With rev-vdW-DF2//r²SCAN+rVV10, we obtain for the ligand transfer F* + BBr3 → Br* + BFBr2, which hands Br to a top Hf atom (originally bonded to 6 F) on HfF<sub>4</sub>(100) slab (1.52 nm² slab cell) (remark: not checked against measurements) a ΔE of the deepest bound state found vs. the separated reactants of -0.89 eV and a ΔE<sub>r</sub> from the lowest-energy bound state found to the separated products of 0.52 eV. With rev-vdW-DF2//r²SCAN+rVV10, we obtain for the ligand transfer F* + Hhfac → hfac* + HF, which hands hfac to a top Hf atom (originally bonded to 5 F and 1 O) on F-covered amorphous HfO<sub>2</sub> (6.7 F atoms/nm²) (1.19 nm² slab cell) (remark: not checked against measurements; one patch of a glass that a learned potential made; the surface is metastable, as it has a lower form) a ΔE of the deepest bound state found vs. the separated reactants of -1.32 eV and a ΔE<sub>r</sub> from the lowest-energy bound state found to the separated products of 1.02 eV.